reaction AlH(CH3)2* → AlH(CH3)* + CH3* on Al-terminated γ-TiAl(110) precovered with 17.5 Al per nm², simulation cell of 1.37 nm² in the surface plane by rev-vdW-DF2 (remark: this method missed its lab check on clean surfaces' barriers; the barrier may be far too high, as the top wasn't joined to the reactant; no saddle, as the path falls straight to the products) → ΔE from the separately adsorbed products to the top of the proposed path 0.32 eV, highest energy on the proposed pathway, relative to the vapor-phase reactant -0.99 eV
a-GaZnO (Ga:Zn = 5:1), O atom (bonded to 1 Ga and 3 Zn; 3.99 Å from the defect) at interstitial H (charge -1; as a hydroxyl; nearest metals Ga at 2.3 Å, Ga at 2.4 Å, Ga at 2.6 Å, Ga at 2.7 Å and Zn at 3.1 Å) by r2SCAN (remark: such values missed their lab check; a learned potential made the glass; metals trap two of the electrons) → ¹⁷O C_Q 2.41 MHz, asymmetry ηQ of the quadrupole coupling tensor 0.71
ordered In0.5Ga0.5As, As recoil, zinc blende with CuAu ordering, recoil atom bonded to 2 Ga and 2 In, 144-atom cell, T = 0 K, recoil along [1 -0.03 0.14], 47° away from the closest nearest-neighbour bond direction, passing 1.8 Å from the Ga atom 4.5 Å ahead, one MD trajectory, recoil energy 11.9 eV by r2SCAN (remark: not checked against measurements) → max. PE over trajectory frames (perfect lattice taken as zero) 9.40 eV
acetic acid adsorbed on bare tetragonal SrTiO3(001), SrO-ended, coverage 0.83 per nm², intact by rev-vdW-DF2//r2SCAN+rVV10 (remark: the real surface's reconstruction is left out; at best metastable, as a reacted form is lower in r2SCAN+rVV10) → E_slab+ads − E_slab − E_ads,free -1.67 eV
cyclo[CH2CH2CH2CH2CH2] adsorbed on Si/Ti-terminated C54-TiSi2(131) (axes a < b < c) by rev-vdW-DF2 (remark: this method missed its lab check) → chemisorption or physisorption energy (negative if bound) -0.79 eV, formation energy relative to CH4(g) and H2(g) 2.67 eV
reaction Ti(N(CH3)2)2Cl2* → Ti(CH3NCH2)(N(CH3)2)Cl2* + H* on Al-terminated Al3Ti(110) precovered with 17.1 Al per nm², simulation cell of 1.4 nm² in the surface plane by harmonic transition-state theory on RPBE//rev-vdW-DF2 (remark: may be too fast, as any rise to the separated fragments isn't counted) → log10 of the fraction of gas-phase collisions with the surface that lead to reaction at 300 °C -20.2
Ta (space group Im-3m), interstitial N, under 1 bar each of NH3 and H2, if no compound forms by PBEsol on rescaled r2SCAN geometries (remark: the same calculation in r2SCAN missed its lab check on heats of solution; beyond the dilute limit, so only a formal value) → common logarithm of the equilibrium N-to-host atom ratio in solid solution at 100 °C 26.7, common logarithm of the equilibrium N-to-host atom ratio in solid solution at 400 °C 15.5, common logarithm of the equilibrium N-to-host atom ratio in solid solution at 800 °C 10.6
vacuum-separated HfO2 (001) slab containing 6 cation layers and constructed from the monoclinic structure (space group P21/c), 2×1, no adsorbates, 1 Ba_Hf + 1 V_O / 53 Å², dopants in the outermost cation layer by PBEsol on r2SCAN+rVV10 geometries (remark: not checked against measurements; includes a lasting rearrangement of the host) → ΔE_sol per Ba, B1 BaO → m-HfO2 -1.797 eV per Ba, Δ(E_vac,near − E_vac,far) on doping (faces near to and far from the dopants) -1.78 eV
α-cristobalite SiO2(101) surface with 4.9 single silanol groups per nm², C atom (in C7H17HfN2O2; bonded to H and 2 O) of the adsorbed product of the step O-Hf(NEtMe)3* + HCOOH → O-Hf(NEtMe)2(O2CH)* + HNEtMe (earlier: Hf(NEtMe)4 binds at O-H and loses NEtMe as HNEtMe), at a coverage of 0.61/nm² by r2SCAN on r2SCAN+rVV10 geometries (remark: the product may have lower forms) → Bader atomic charge q(C) in the electronic ground state 1.61 e
a-In–Ga–Zn–O with cation ratio In:Ga:Zn = 2:1:3, Zn atom (bonded to 4 O; 3.65 Å from the defect) at interstitial H (charge -1; as H on metal; nearest metals Zn at 1.7 Å, Zn at 1.8 Å, Zn at 1.9 Å, Ga at 3.5 Å and In at 3.5 Å) by r2SCAN (remark: not checked against measurements; a learned potential made the glass; usually not the lowest form at this charge; includes a lasting rearrangement of the glass; without the cell's charged background, about 0.2 eV higher per unit of positive charge; with the core hole its sign may differ) → initial-state ΔBE(Zn 1s) vs. the Zn mean in the defect-free film 0.06 eV, Zn 1s binding energy shift in the initial-state approximation, relative to the same atom without the defect -0.12 eV
initially bare Mo(100), then modified (added F: 10.1 per nm²), recoil ejection of Mo from the surface, kick along the outward normal to the Mo atom, which has 9 Mo-Mo and 2 Mo-F bonds to the surface and lies 1.43 Å below the highest atom, 0.79 nm² cell at 0 K by r2SCAN molecular dynamics (remark: this method missed its lab check on differences between elements' cohesive energies; it probably has to squeeze past another atom) → minimum recoil kinetic energy needed to escape the surface 9.36 eV, threshold recoil energy as a multiple of the removal energy without relaxation 1.16
IrO2 (space group P42/mnm), Co migration by the vacancy mechanism, on Ir's site, paired with a vacancy of Ir by RPBE on r2SCAN geometries (remark: not checked against measurements) → solute–vacancy binding energy (positive = attractive) 0.01 eV
amorphous In-Zn oxide (In:Zn = 2:1), O atom (bonded to 4 In; 3.65 Å from the defect) at an O vacancy holding one H (charge -1; as H on metal; the missing O was bonded to 3 In and 1 Zn; nearest metals In at 1.9 Å, In at 2.1 Å, In at 2.6 Å, Zn at 2.7 Å and In at 2.9 Å) by r2SCAN (remark: such values missed their lab check; a learned potential made the glass; it may ionize in a larger cell; metals trap two of the electrons, and in HSE06 such forms are almost never as stable as charge +1) → ¹⁷O C_Q 1.73 MHz, asymmetry ηQ of the quadrupole coupling tensor 0.37
4H-SiC, Si–Mg defect pair (SiC–MgSi), Si at the h site, C at the k site, total moment 2 μB for q = +2 and 1 μB for q = +1, metastable geometry for q = +2 by HISS (remark: it has rearranged away from the named sites; one charge is never the lowest (negative U); such values missed their lab check) → relaxation energy in charge state +2, from the equilibrium geometry of charge state +1 0.71 eV, electron–phonon coupling strength (Huang–Rhys factor) in charge state +2, from the geometry of charge state +1 20, effective phonon energy at charge +2, +2/+1 configuration coordinate 32 meV, relaxation energy in charge state +1, from the equilibrium geometry of charge state +2 0.86 eV, electron–phonon coupling strength (Huang–Rhys factor) in charge state +1, from the geometry of charge state +2 22, effective phonon energy at charge +1, +2/+1 configuration coordinate 35 meV
hexagonal La2O3 (space group No. 164), vacancy–N defect pair (VO–NO), defect charge -1, pair on a 4-fold O site and a 6-fold O site, point group Cs by RPBE at r2SCAN's lattice → average distance between the defect N atom and 4 neighboring La atoms 2.346 Å
pristine NiAl(110), ordered monolayer of the amine C6H7N (R-NH2 → RNH2*, R = phenyl) by BEEF-vdW on rev-vdW-DF2 geometries (remark: this kind of calculation missed its lab check) → surface density that minimises the energy per molecule, of the two values 3.46 and 4.33 3.46 molecules/nm²
TaN (space group No. 189), Pd diffusing by the vacancy mechanism, substitutional on the Ta site, paired with a Ta vacancy, chemical potentials limited by the elemental phases or spontaneous vacancy formation, competing compounds neglected by PBEsol on r2SCAN geometries (remark: the same calculation in r2SCAN missed its lab check; may not be converged with the cell's size; diffusion in real samples may be far faster) → activation energy of diffusion with equilibrium vacancies, Ta-rich 6.78 eV, activation energy of diffusion with equilibrium vacancies, N-rich 4.09 eV
Si_Mg-doped MgZnO2 (Pmc2_1, 3.12% of Mg sites, 6.6×10^20 cm^-3), long-range-ordered alloy, regularly spaced neutral dopants, constrained to the pristine r2SCAN cell, no SO coupling by r2SCAN (remark: not checked against measurements) → Fermi level relative to the conduction band minimum of the undoped host at the same electron concentration with a jellium background 1.101 eV
a-In–Ga–Zn–O with cation ratio In:Ga:Zn = 10:1:1, In atom (bonded to 6 O; 3.64 Å from the defect) at interstitial H (charge +1; as a hydroxyl; nearest metals Ga at 2.4 Å, In at 2.6 Å, In at 2.8 Å, In at 2.9 Å and Zn at 3.2 Å) by r2SCAN (remark: such values missed their lab check, which had only other elements; a learned potential made the glass; includes a lasting rearrangement of the glass) → ¹¹⁵In quadrupolar coupling constant C_Q -133 MHz, asymmetry ηQ of the quadrupole coupling tensor 0.47
carbon-depositing step CC(CF3)O* → CF3CO* + C* on the (100) face of rhodium by r2SCAN+rVV10//rev-vdW-DF2 (remark: the same calculation in rev-vdW-DF2 missed its lab check) → forward activation barrier from the adsorbed reactant 0.72 eV
LuAlSi (space group Cmcm) by LAK (remark: not checked against measurements) → spin-summed Fermi surface area 16.5 Å⁻², ⟨vF⟩ 8.06 ×10⁵ m/s, N(EF) 0.252 states/(eV atom)
SiH3CH3 adsorbed on Si-terminated TaSi2(10-12) precovered with 7.9 Br per nm², 1.53 nm² cell by rev-vdW-DF2 (remark: the surface itself rearranges; an adsorbed state may be short-lived; the layer has a lower arrangement that the search missed; may include a further rebuilding of the surface) → length of the C–H bond in the adsorbed state 1.10 Å, length of the C–Si bond in the adsorbed state 1.88 Å, maximum Si-H bond length within the adsorbate 1.50 Å
Co (space group No. 225), loosely packed step along the [11-2] direction on the (111) facet, obtained from the unreconstructed stepped (243) surface with single-layer steps and 7.3 Å terraces by RPBE on rescaled PBEsol geometries (remark: such dipoles came out smaller than the few measured ones) → step dipole moment per repeat unit (positive when it reduces the work function) 0.407 D
vacuum-separated ZrO2 (010) slab containing 6 cation planes and constructed from the non-centrosymmetric orthorhombic structure (space group Pca2_1), polar along c, each face carrying 2 HCl per 27 Å² surface cell by one-shot HSE06 on r2SCAN+rVV10 orbitals and geometries (remark: not checked against measurements; the bare film is only metastable) → E_ads per HCl on the clean slab (negative if exothermic) -1.621 eV